Simulation summary

When B12PbSn (P4/mmm) is calculated with DFT-LDA, the computed E<sub>g</sub> (direct) is 0.760 eV. We ran DFT-LDA on Pb3C2Ge (P3m1) (at 1 GPa) and found that its atomic volume is 20.3 A^3/atom.